First-principles data

1. Sn3S2Se4 (space group C2/m), C2/m order with 44% unlike pairs: HSE06@PBE calculated band gap 1.17 eV